Simulation summary

Compound & Space group & Case & Functional & Result & observed \\
\hline
CuAu-ordered GaAlN2 & - & [001] axis strained uniaxially by -3% & DFT-PBE & lattice constant a 3.202 Å; lattice constant c 4.329 Å; density 4.667 g/cm³; mean distance to the nearest neighbour 1.917 Å; shortest distance from Ga to its first shell of neighbours 1.963 Å; longest distance from Ga to its first shell of neighbours 1.963 Å & - \\
W3MoSe8 & Pmm2 & - & rev-vdW-DF2 & lattice constant a 3.303 Å; lattice constant b 13.07 Å; lattice constant c 5.721 Å; density 8.598 g/cm³; mean distance to the nearest neighbour 2.544 Å; shortest distance from Mo to its first shell of neighbours 2.541 Å & - \\
R8 silicon & - & (0001)-plane biaxial strain: +2% & DFT-PBE & lattice constant a 9.629 Å; lattice constant c 5.603 Å; density 2.488 g/cm³; mean distance to the nearest neighbour 2.382 Å; shortest distance from Si to its first shell of neighbours 2.370 Å; longest distance from Si to its first shell of neighbours 2.430 Å & unstrained Si (phase not stated): density = 2.33 g/cm³ (p+ diffused layer) \\
Fe3NiP4O16 & Pm & - & PBE+U & lattice constant a 4.868 Å; lattice constant b 5.866 Å; lattice constant c 9.948 Å; β of the conventional cell 90.20 ° & - \\